We ran r2SCAN meta-GGA on the (10$\bar{1}$0) surface of AuZn$_5$ (P$\bar{6}$2m) (16.5 Å slab) and found that its mean distance to the nearest neighbour is 2.641 Å, its distance between the film's outermost nuclei is 14.85 Å and its shortest distance between two atoms is 2.528 Å.